Calculated properties

Formula  Symmetry  Case  Theory  Remark  Result  lab value
Al2B2N3As  Pmm2, No. 25  -  optB88-vdW  doubtful: it includes the strain energy of another functional's geometry  formation energy per atom -0.66 eV per atom  -
PtTa3Si4  Pm, No. 6  (001) biaxial strain, ε = -1%  DFT (PBEsol)  -  electronic DOS in a window of about ±0.2 eV centered on the Fermi energy 0.494 states/eV per atom; strain energy 1.411 meV per atom; half-trace of the in-plane stress tensor (compression negative) -1.495 GPa  -
MgHfOs2C4  P4mm  -  PET-OMat-S (machine-learned potential)  -  volume per atom 12.2 Å³ per atom  -
Y2O3  R-3c, No. 167  -  rSCAN  -  calculated VBM–CBM gap 5.06 eV  Y2O3 (Ia-3): band gap 5.6 eV (approximate)